First-principles data

We ran ωB97X-D3(BJ) on gaseous ZrF(NMe2)2⁻ (singlet, anion of: bis(dimethylamido)fluorozirconium) and found that its Zr–F interatomic distance is 1.962 Å, its center–ligand internuclear distance R(Zr–N) is 2.063 Å, its ∠F–Zr–N is 118 deg and its N–Zr–N angle is 124 deg.